{"compound": "amorphous In-Zn-O with In:Zn = 2:1", "system": "O atom (bonded to 3 In at 2.05 to 2.09 Å), no defects, quench #5", "method": "LAK on r2SCAN geometries", "remark": "such values missed their lab check; a learned potential made the glass", "nuclear quadrupole coupling constant C_Q of ¹⁷O [MHz]": 4.80}
{"compound": "α-quartz SiO2(10-10) with 7.6 vicinal silanols per nm²", "system": "etch step (*O)2Si(OH)2 + H2O(g) + H2O(g) → (*O)Si(OH)3 + *OH + H2O(g) (H2O breaking the Si-O back bond, with a second H2O as the proton's relay; once the site has reacted with 1 H2O), simulation box with 1.31 nm² in-plane area", "method": "HSE06-D3(BJ)//r2SCAN+rVV10 with a CCSD(T) cluster correction", "remark": "not checked against measurements; a better way to the gas may need less", "desorption energy of the gas-phase product [eV]": 0.41}